| Crystal | Space group | Functional | Result |
|---|---|---|---|
| Th3U2Pd2Pt13 | P4/mmm | r²SCAN+rVV10 | volume 18.1 Å³ per atom |
| Fr2Sr2BiAs | P4mm | r²SCAN+rVV10 | volume 45.5 Å³ per atom |
| CsSn6 | Fm-3 | r2SCAN meta-GGA | magnetic moment 0.00 μB per atom |
| SrMgBiF | P4/nmm | HSE06 hybrid DFT | magnetic moment 0.00 μB per atom |
| K3Mo2Cl9 | P6_3/m | r²SCAN+rVV10 | calculated least direct gap 2.27 eV |
| CoMnMoO6 | P-42_1m | r²SCAN+rVV10 | volume 10.1 Å³ per atom |
| SrAu2In | Cmcm | DFT (PBE) | volume 24.9 Å³ per atom |
| BaTaSe3 | P6_3/mmc | DFT (PBE) | formation energy -1.30 eV per atom |